Simulation summary

At the GGA-PBEsol level, tetragonal USbTe (I4/mmm, #139) shows a density of electronic states g(E) within roughly 0.2 eV on either side of the Fermi level of 2.612 states/eV per atom, a spin polarisation near the Fermi level of 88.88 %, an arithmetic mean of the Voigt and Reuss shear moduli of 39.04 GPa, a VRH Young's modulus of 99.64 GPa, a c11 of 121.8 GPa and a c12 of 78.58 GPa.

At the AM05 level, orthorhombic Cs₃RbOI₂ (Immm, #71) shows a wavenumber of the lowest-lying optical phonon at the Brillouin zone centre (negative if imaginary) of 32.55 1/cm.